Computed values

Calculations on a near-interface V_N in a pseudomorphic Al$_{0.25}$Ga$_{0.75}$N/GaN(0001) heterostructure (GaN (000$\bar{1}$) N-face against Al$_{0.25}$Ga$_{0.75}$N, interface 2, 3.6 Å into GaN, site bonded to 4 Ga) with HSE06 (remark: one site in one model; this method missed its lab check) yield a mass-weighted atomic displacement on charge capture or emission, ΔQ (+3/+1) of 7.7 amu^½ Å.

Calculations on Hf on Si's site next to a vacancy of O in α-quartz SiO2 in P3221 (net spin 0 μB at charge +2 and 1 μB at charge +1, in a metastable form at charge +2) with r2SCAN (remark: one charge is never the lowest (negative U)) yield a mass-weighted structural difference ΔQ = (Σ m$_{i}$ ΔR_i²)^½ between charge states +2 and +1 of 10.54 amu^½ Å and a maximum atomic displacement between charge states +2 and +1 of 1.16 angstrom.

Calculations on near-interfacial oxygen vacancy in the SiO$_{2}$/GaN(1$\bar{1}$00) system (d = 0.7 Å from interface 2 into a-SiO$_{2}$, first shell 1 Ga / 1 Si) with HSE06 (remark: one site in one model; not converged with the cell's size; this method missed its lab check; includes rebonding) yield a mass-weighted atomic displacement on charge capture or emission, ΔQ (+2/0) of 12.6 amu^½ Å.

Calculations on Cu on Si's site in 4H-SiC in P63mc (on the hexagonal site of Si, net spin 2 μB at charge +1 and 3 μB at charge 0) with HISS (remark: the spin is unsure) yield a mass-weighted structural difference ΔQ = (Σ m$_{i}$ ΔR_i²)^½ between charge states +1 and 0 of 0.67 amu^½ Å and a maximum atomic displacement between charge states +1 and 0 of 0.05 angstrom.

Calculations on N on Ga's site in wurtzite GaN in P63mc (net spin 1 μB at charge +3 and 0 μB at charge +2) with HISS yield a mass-weighted structural difference ΔQ = (Σ m$_{i}$ ΔR_i²)^½ between charge states +3 and +2 of 1.93 amu^½ Å and a maximum atomic displacement between charge states +3 and +2 of 0.15 angstrom.

Calculations on the point defect Zr$_\text{i}$ in Si (total magnetization (μB): 2 for q = +2, 3 for q = +1) with HISS (remark: the spin is unsure) yield a mass-weighted structural difference ΔQ = (Σ m$_{i}$ ΔR_i²)^½ between charge states +2 and +1 of 0.93 amu^½ Å and a maximum atomic displacement between charge states +2 and +1 of 0.06 angstrom.

Calculations on an O-vacancy center near the interface of a nitrided SiO$_{2}$ gate dielectric on polar-oriented 4H-SiC (in amorphous SiO$_{2}$, 3.0 Å from interface 1 (nitrided SiO$_{2}$ on Si-face 4H-SiC(0001)), site bonded to 2 Si) with HSE06 (remark: one site in one model; a lower state of another sort isn't counted; this method missed its lab check; includes rebonding) yield a mass-weighted atomic displacement on charge capture or emission, ΔQ (+2/0) of 8.1 amu^½ Å.

With HSE06, we obtain for the point defect Ge$_\text{N}$ in beta-Si$_{3}$N$_{4}$ in P6$_{3}$/m (N site with 3 Si ligands, mean bond length 1.74 Å, net spin moment 1 μB when the charge is -2 and 0 μB when it is -3) (remark: it has rearranged away from the named sites; one charge is never the lowest (negative U)) a mass-weighted structural difference ΔQ = (Σ m$_{i}$ ΔR_i²)^½ between charge states -2 and -3 of 2.06 amu^½ Å and a maximum atomic displacement between charge states -2 and -3 of 0.18 angstrom.

Calculations on In on Hf's site next to a vacancy of O in monoclinic HfO2 in P21/c (on the O site with 3 Hf neighbours at a mean 2.08 Å, net spin 1 μB at charge +2 and 0 μB at charge +1) with HISS yield a mass-weighted structural difference ΔQ = (Σ m$_{i}$ ΔR_i²)^½ between charge states +2 and +1 of 3.44 amu^½ Å and a maximum atomic displacement between charge states +2 and +1 of 0.23 angstrom.

Calculations on the point defect Au$_\text{In}$ in InP (total magnetization (μB): 3 for q = +1, 2 for q = 0) with HISS (remark: the spin is unsure) yield a mass-weighted structural difference ΔQ = (Σ m$_{i}$ ΔR_i²)^½ between charge states +1 and 0 of 2.97 amu^½ Å and a maximum atomic displacement between charge states +1 and 0 of 0.13 angstrom.

Calculations on a vacancy of O in alpha-Al2O3 in R-3c (net spin 0 μB at charge 0 and 1 μB at charge -1) with DD-r2SCAN (remark: one charge is never the lowest (negative U)) yield a mass-weighted structural difference ΔQ = (Σ m$_{i}$ ΔR_i²)^½ between charge states 0 and -1 of 3.25 amu^½ Å and a maximum atomic displacement between charge states 0 and -1 of 0.49 angstrom.

Calculations on Al on Zn's site next to a vacancy of O in InGaZnO4 in P2/m (with its cations ordered, on the O site with 3 In + 1 Zn neighbours at a mean 2.12 Å, net spin 1 μB at charge +2 and 0 μB at charge +1, in a metastable form at charge +1) with HSE06 (remark: one charge is never the lowest (negative U); the pair isn't bound at some charges) yield a mass-weighted structural difference ΔQ = (Σ m$_{i}$ ΔR_i²)^½ between charge states +2 and +1 of 3.60 amu^½ Å and a maximum atomic displacement between charge states +2 and +1 of 0.19 angstrom.

Calculations on Ga$_\text{Si}$–Vac$_\text{Si}$ in zinc-blende Si$_{0.5}$Ge$_{0.5}$ in F$\bar{4}$3m (alloy with ordered site occupancy, spin-only moment 1 μ_B at charge state -2, 0 μ_B at charge state -3) with DD-r2SCAN (remark: the same atoms are lower as another defect; the pair isn't bound at some charges) yield a mass-weighted structural difference ΔQ = (Σ m$_{i}$ ΔR_i²)^½ between charge states -2 and -3 of 2.35 amu^½ Å and a maximum atomic displacement between charge states -2 and -3 of 0.12 angstrom.

Calculations on the point defect Hg$_\text{Zr}$ in baddeleyite (ZrO$_{2}$) (total magnetization (μB): 0 for q = +2, 1 for q = +1) with HSE06 yield a mass-weighted structural difference ΔQ = (Σ m$_{i}$ ΔR_i²)^½ between charge states +2 and +1 of 2.88 amu^½ Å and a maximum atomic displacement between charge states +2 and +1 of 0.17 angstrom.

Calculations on Ta on Ge's site in diamond-cubic Ge in Fd-3m (net spin 1 μB at charge 0 and 2 μB at charge -1) with HSE06 yield a mass-weighted structural difference ΔQ = (Σ m$_{i}$ ΔR_i²)^½ between charge states 0 and -1 of 1.04 amu^½ Å and a maximum atomic displacement between charge states 0 and -1 of 0.03 angstrom.

With HSE06, we obtain for interstitial H near the interface of amorphous HfO2 on amorphous In2O3 (5.4 Å into the amorphous HfO2 from interface 2, bonded to 1 O at charge +1, bonded to 2 Hf at charge -1) (remark: one site in one model; one charge is only metastable; this method missed its lab check; includes rebonding) a mass-weighted atomic displacement on charge capture or emission, ΔQ (+1/-1) of 26.8 amu^½ Å.